Calculated properties

compound	symmetry	case	method	remark	result
SnSi5	P3m1	(11-20) surface, 8.0 Å film, hydrogen-capped	DFT-PBE	-	ionization potential 4.71 eV
CdHgZnTe3	Imm2	(010) surface, 6.7 Å film	DFT (LDA)	-	calculated band gap 1.25 eV
W3ReS6Se2	Cm	-	MACE-MPA-0 (machine-learned potential)	doubtful: it includes the strain energy of another functional's geometry	formation energy -0.62 eV/atom
NbNiSi	F-43m	Fe-for-Nb substitution, 1/8 substitution	DFT-PBEsol	-	substitution energy 0.55 eV
LaPd2Sb2	P4/nmm	(100) surface plane, 9.3 Å slab	DFT-r2SCAN	doubtful	density of states within about 0.2 eV of the Fermi level 0.447 states/eV per atom
thortveitite-type In2Ge2O7	C2/m	Pb substituting for In, 1 in 6	PBE+D3(BJ)	doubtful: it includes the strain energy of another functional's geometry	substitution energy 1.86 eV
ordered InTe0.5Se0.25S0.25	Pm	-	PBE+D3(BJ)	-	calculated band gap 0.31 eV
Hf4Zr3ScSi4Ge4	Cm	-	DFT (LDA)	-	density of states within about 0.4 eV of the Fermi level 0.333 states/eV per atom